## β-Ga2O3 [C2/m, #12], platinum interstitial defect
r²SCAN results
remark: the spin is unsure; a lower state may be missing; this charge state isn't settled
Pt local moment for q = +5 (PAW sphere): 0.36 μB